| compound | case | method | remark | energy of the quintet relative to the triplet [kJ/mol] | energy of the broken-symmetry singlet relative to the triplet [kJ/mol] |
|---|---|---|---|---|---|
| gaseous Ta(OH) | - | ωB97M(2)//PBE0-D3(BJ) | spin-orbit coupling is treated only roughly | 47.8 | 35.5 |
| gaseous Co(dmae)3 | dmae: 2-dimethylaminoethoxo | r2SCAN-D4//PBE0-D3(BJ) | a ground state's spin is unsure | 1.7 | 7.4 |